Q: What does rev-vdW-DF2 give for CH3C(C)CH2* on Ru(10-15)?
A: The net atoms-in-molecules (AIM) charge of the adsorbate is -0.67 e, the ΔΦ upon adsorption (1 adsorbate per 1.35 nm²) is -0.40 eV and the largest harmonic frequency of the adsorbed species is 3047 cm^-1.

Task: estimate the rev-vdW-DF2 result for SiHF/C49-TiSi2(021) (Si-terminated, a < c < b).
Answer: net atoms-in-molecules (AIM) charge of the adsorbate 0.01 e, ΔΦ upon adsorption (1 adsorbate per 1.36 nm²) 0.04 eV and largest harmonic frequency of the adsorbed species 2104 cm^-1

Task: estimate the r2SCAN+rVV10 result for HfCl4 adsorbed on fluorinated β-Ga2O3(010) with 2.9 terminal and 8.7 bridging F per nm² (non-dissociative adsorption, θ = 0.73 nm⁻²) (remark: the surface is metastable, as it has a lower form; at best metastable, as a reacted form is lower in r2SCAN+rVV10; a bond of the surface opens).
Answer: net QTAIM charge of the adsorbate 0.38 e and vacuum-level change caused by the adsorbate 0.15 eV

Q: What does rev-vdW-DF2 give for NH2N* on Mo(111)?
A: The net atoms-in-molecules (AIM) charge of the adsorbate is -0.95 e, the ΔΦ upon adsorption (1 adsorbate per 1.2 nm²) is -0.42 eV and the largest harmonic frequency of the adsorbed species is 3349 cm^-1.

Task: estimate the r2SCAN+rVV10 result for Si(OEt)4 adsorbed on β-Si3N4(0001) with 6.0 NH2 and 6.0 NH per nm² (non-dissociative adsorption, θ = 0.67 nm⁻²).
Answer: net QTAIM charge of the adsorbate -0.02 e and vacuum-level change caused by the adsorbate -0.10 eV

Task: estimate the rev-vdW-DF2 result for CH3N(C)CH2CH2N(C)CH2/CoAl(110) with mixed Al/Co termination.
Answer: net atoms-in-molecules (AIM) charge of the adsorbate -1.59 e, ΔΦ upon adsorption (1 adsorbate per 0.91 nm²) -1.58 eV and largest harmonic frequency of the adsorbed species 3040 cm^-1

Task: estimate the rev-vdW-DF2 result for adsorbed Ni(CH3N(CH2)CH2CH2N(CH3)CH3)Cl2 on the mixed Ni–Si-terminated (111) facet of NiSi (remark: some starts fell apart, so it may be short-lived).
Answer: net atoms-in-molecules (AIM) charge of the adsorbate -1.59 e, ΔΦ upon adsorption (1 adsorbate per 1.54 nm²) -0.80 eV and largest harmonic frequency of the adsorbed species 3073 cm^-1

Task: estimate the rev-vdW-DF2 result for HCO adsorbed on Si-terminated hexagonal MoSi2(10-11).
Answer: net atoms-in-molecules (AIM) charge of the adsorbate -1.73 e, ΔΦ upon adsorption (1 adsorbate per 1.07 nm²) -0.15 eV and largest harmonic frequency of the adsorbed species 3011 cm^-1

Q: What does r2SCAN+rVV10 give for N,N'-dimethylacetamidine adsorbed on α-cristobalite SiO2(101) with 4.9 single silanols per nm² (non-dissociative adsorption, θ = 0.61 nm⁻²) (remark: at best metastable, as a reacted form is lower in r2SCAN+rVV10)?
A: The net QTAIM charge of the adsorbate is 0.13 e and the vacuum-level change caused by the adsorbate is -0.40 eV.

Q: What does rev-vdW-DF2 give for Ti(N(CH3)2)2(NH3) adsorbed on N/Ti-terminated TiN(100)?
A: The net atoms-in-molecules (AIM) charge of the adsorbate is 0.03 e, the ΔΦ upon adsorption (1 adsorbate per 1.07 nm²) is -0.89 eV and the largest harmonic frequency of the adsorbed species is 3456 cm^-1.

Task: estimate the rev-vdW-DF2 result for OOH adsorbed on W(110) (remark: some starts fell apart, so it may be short-lived).
Answer: net atoms-in-molecules (AIM) charge of the adsorbate -0.59 e, ΔΦ upon adsorption (1 adsorbate per 1.14 nm²) 0.36 eV and largest harmonic frequency of the adsorbed species 3300 cm^-1

Task: estimate the rev-vdW-DF2 result for H2 on CH2CHCH2-precovered Ir(111) (1.9 CH2CHCH2/nm²) (cell cross-section 1.03 nm^2).
Answer: net atoms-in-molecules (AIM) charge of the adsorbate -0.01 e, ΔΦ (after minus before adsorption) 0.00 eV and largest harmonic frequency of the adsorbed species 4227 cm^-1

Task: estimate the r2SCAN+rVV10 result for AsH3 on fluorinated α-Al2O3(0001) with 15.3 bridging F/nm² (non-dissociative adsorption, θ = 0.73 nm⁻²).
Answer: net QTAIM charge of the adsorbate 0.02 e and vacuum-level change caused by the adsorbate 0.00 eV

Q: What does rev-vdW-DF2 give for HfHCl/HfN(100) with mixed Hf/N termination?
A: The net atoms-in-molecules (AIM) charge of the adsorbate is -0.37 e, the ΔΦ upon adsorption (1 adsorbate per 1.03 nm²) is 0.34 eV and the largest harmonic frequency of the adsorbed species is 1327 cm^-1.

Q: What does r2SCAN+rVV10 give for atomic fluorine on the bare Pt(111) surface (coverage of 0.94 × 10¹⁴ cm⁻²) (remark: the program warned about an electronic state)?
A: The net QTAIM charge of the adsorbate is -0.57 e, the change in surface work function due to the adsorbate is 0.40 eV and the absolute net spin population of the adsorbate from Hirshfeld analysis is 0.00 μB.

Q: What does rev-vdW-DF2 give for Cu(C2H5)* on Cu(111)?
A: The net atoms-in-molecules (AIM) charge of the adsorbate is 0.01 e, the ΔΦ upon adsorption (1 adsorbate per 0.9 nm²) is -0.22 eV and the largest harmonic frequency of the adsorbed species is 3004 cm^-1.